Computed values

Crystal  Method  Remark  Ideal work of separation (W_sep) [J/m^2]
cubic zirconium nitride (100)/zircon-type hafnium silicate (110) junction  r2SCAN+rVV10  this method failed a lab check: work of separation  1.12
Fd-3m TiW(110) [bcc (110)] on C2/m SrBi2O4(100)  r2SCAN+rVV10  this method failed a lab check: work of separation  2.20